| crystal | space group | case | functional | remark | result |
|---|---|---|---|---|---|
| gaseous HtBu-amd | - | name: N,N'-di-tert-butylacetamidine | binary-encounter-Bethe (BEB) theory on G0W0 levels//ωB97X-D3(BJ) | not checked against measurements | 10 eV total electron ionisation (EI) cross-section 0.544 Å²; 12 eV total electron ionisation (EI) cross-section 1.36 Å²; 15 eV total electron ionisation (EI) cross-section 4.56 Å²; 20 eV total electron ionisation (EI) cross-section 12.2 Å²; 30 eV total electron ionisation (EI) cross-section 23.2 Å²; 50 eV total electron ionisation (EI) cross-section 32.2 Å² |
| monoclinic HfO2 | P21/c | Sc on Hf's site next to W on Hf's site, charge +2, spin 1/2, about C1 symmetry, nucleus: Sc with 7 O at 2.09 to 2.30 Å, part of the defect, 2.18 Å from the atom with the most spin | HSE06 | not checked against measurements; the sign means little, as η is near 1 | scandium-45 quadrupole coupling constant (QCC) 9.58 MHz; quadrupolar asymmetry parameter ηQ 0.99 |
| aqueous oxidation of the Si-H bond of SiF3-H by peracetic acid with HF | - | 3 further explicit waters, etchant at 1 mol/L, its parts already together, multistep oxidation | r²SCAN-D4/SMD//B3LYP-D4 | this method missed its lab check | Δ‡G at 25 °C (greatest increase from the reactants or any preceding local minimum, counting those off the path) 38.5 kJ/mol; log10 of the per-bond transition state theory rate in s⁻¹ at 25 °C with 1 M preformed etchant complex 6.0 |
| solid Cr(C20H30Si) (C20H30Si has SMILES Cc1c(C)c(C)[c-]([Si](C)(C)[c-]2c(C)c(C)c(C)c2C)c1C) | - | molecular crystal, space group P-1, 4 formula units per primitive cell | PBE0-D4//rev-vdW-DF2 | the same calculation in rev-vdW-DF2 missed its lab check on differences between like compounds | vibrationless sublimation energy Δ_subE at 0 K 108.0 kJ/mol; sublimation enthalpy at 298 K from the static energy with a −2RT correction 103.1 kJ/mol; van der Waals (D4) contribution to the static-lattice sublimation energy 128.9 kJ/mol |
| RuCp2 adsorbed on bare diamond(100), with symmetric dimers (2×1) | - | coverage 0.99 per nm², intact | r²SCAN+rVV10 | partly dissociated, with a bond stretched by over 18%; at best metastable, as a reacted form is lower in r2SCAN+rVV10 | surface preparation energy (distortion to the adsorption geometry) 3.83 eV; energy cost of distorting the adsorbate from its free geometry to its adsorbed geometry 10.73 eV; interaction energy between the deformed adsorbate and the deformed surface -18.96 eV; nonlocal correlation contribution to the adsorption energy (dispersion) -1.04 eV |
| 4H-carborundum | - | Si-site Mg next to an interstitial F atom (Mg_Si–F_i), 4H polytype, charge 0, spin 1/2, on the quasi-cubic site of Si, about Cs symmetry, nucleus: Mg with 1 F at 1.79 Å, 4 C at 2.02 to 2.29 Å and 3 Si at 2.56 to 2.64 Å, part of the defect, 2.19 Å from the atom with the most spin | DD-PBE0 on HSE06 geometries | - | ²⁵Mg quadrupolar coupling constant CQ -16.9 MHz; integrated spin magnetization in the atom's Voronoi volume 0.043 electrons |
| amorphous In-Ga-Zn oxide (In:Ga:Zn = 1:4:1) | - | O atom (bonded to 3 Ga; 3.26 Å from the defect) at an O vacancy (charge +2; the missing O was bonded to 1 In, 1 Ga and 1 Zn; nearest metals Zn at 2.2 Å, In at 2.4 Å, Ga at 2.7 Å, Ga at 3.2 Å and Ga at 3.8 Å) | r²SCAN | such values missed their lab check; a learned potential made the glass | ¹⁷O quadrupole coupling constant (C_Q) 4.42 MHz; ηQ 0.50 |
| Ru(10-10) bearing 1.1 terrace F per nm² | - | etch step *RuF3 + *F → RuF4(g) (the Ru is an adatom, and takes F from the terrace), 0.92 nm² cell | RPBE//r²SCAN+rVV10 | not checked against measurements; a higher saddle may lie on the way; its electronic state is in doubt; r2SCAN+rVV10's magnetism here may be an artefact | reverse reaction barrier with the products still adsorbed 0.30 eV |
| N in-diffusion at Si/Ti-terminated TiSi(210) | - | axes b < c < a, 1.0 N atoms/nm², from its most stable site on the surface to that up to 2.15 Å deep | BEEF-vdW + harmonic transition-state theory on rescaled rev-vdW-DF2 geometries and vibrations | not checked against measurements; a lower route may have been missed | log10 k (k in s⁻¹) at 200 °C -1.6; log10 k (k in s⁻¹) at 300 °C 1.0; log10 k (k in s⁻¹) at 400 °C 2.8 |
| otherwise adsorbate-free AlN(10-10) | - | reaction In(CH3)2* → InCH3* + CH3* (decomposition of an adsorbed fragment; the group's CH3 moves to a surface Al atom that is three or more bonds from its site, and its In atom bonds to a surface N atom that is two bonds from its site) at two bonded surface atoms (Al-H and N-In(CH3)2), 1.23 nm² cell | rev-vdW-DF2//r²SCAN+rVV10 | not checked against measurements | ΔE_rxn -0.28 eV; reaction energy (to the product, at the best site found) -0.41 eV |
| Ge(111) with one F on each top Ge atom | - | etch step (*Ge)3GeF + HCl(g) → (*Ge)2GeClF + *GeH (HCl breaking the Ge-Ge back bond), 1.25 nm² cell | HSE06-D3(BJ)//r²SCAN+rVV10 | not checked against measurements | adsorption energy before reaction (negative if bound) -0.13 eV; energy of reaction, separated reactants to product 0.34 eV |
| Te-site-doped 2H-MoTe2 (P63/mmc) with an atomic ratio As/(Te + As) of 1% (2.6×10²⁰ cm⁻³) | - | bulk layered crystal, periodic array of neutral dopants, at the undoped r2SCAN+rVV10 lattice, no spin-orbit coupling | LAK on r²SCAN+rVV10 geometries | the same calculation in HSE06 missed its lab check; the sampled k-points may miss some valleys | optical mass m_opt with the acceptors replaced by host atoms and jellium at the same hole count 1.14 m0; unscreened plasma frequency ħω_p (undoped host, same hole density, compensating jellium) 0.561 eV |